First-principles data

We ran r²SCAN on the (001) surface of TaNb2Ge6 in C222 (13.5 Å film) and found that its mean distance to the nearest neighbour is 2.618 Å, its distance between the film's outermost nuclei is 11.61 Å and its shortest distance between two atoms is 2.565 Å. When neutral P on the Sb site (next to 4 Ga) in Ga5AlP2Sb4 in P1, no. 1 (24-atom cell, from the pure elements) is calculated with PET-MAD-S 1.6 (machine-learned potential), the formation energy is -0.28 eV. When a neutral In vacancy (5-fold site) in a sheet of In2SSeTe (35-atom cell) is calculated with HSE, the theoretical widest gap near the Fermi level is 0.868 eV and the theoretical gap between filled and empty levels is 0.000 eV. We ran HSE on Ba5Sr2Ca5 in C2/m, no. 12 and found that its density of states within about 0.4 eV of the Fermi level is 1.238 states/eV per atom. When Ti3Ru(010) in Immm, no. 71 (8.9 Å film) is calculated with HSE, the theoretical band gap is 0.00 eV. We ran DFT-LDA on Na2LiWO3F3 in R3, no. 146 and found that its volume is 11.8 Å³ per atom. When Cl substituting for Se in Cd2HgS2Se in Imm2 (1 in 5) is calculated with r²SCAN, the lattice constant a is 4.225 Å, the lattice constant b is 4.257 Å, the lattice constant c is 18.08 Å, the mean distance from the doped site to its 4 nearest neighbours is 2.891 Å and the change in volume per atom is 1.469 %. When a neutral Zr vacancy (site 2 of 2) in Zr2TiSiO8 in Cmm2, no. 35 (48-atom cell) is calculated with HSE, the theoretical widest gap near the Fermi level is 1.491 eV, the theoretical gap between filled and empty levels is 0.482 eV and the largest spin moment on one atom is 0.747 μB.